First-principles data

Q: What does G₀W₀@r²SCAN + r²SCAN relaxation energies give for Ti on Si's site in HfSiO4 in I41/amd (remark: less sure for a partly filled d or f shell; the host's gap may be too narrow; not converged with the cell's size; not checked against measurements)?
A: The (−1/0) CTL above the VBM is 6.17 eV.

Task: estimate the r²SCAN with HSE06 band edges + a polaron self-interaction correction result for a Mg_{B} center in boron nitride (BN) in F-43m (remark: may be too deep; the host's gap may be too narrow; this method missed its lab check).
Answer: (−1/0) CTL above the VBM 1.30 eV and (−1/0) CTL below the CBM 4.49 eV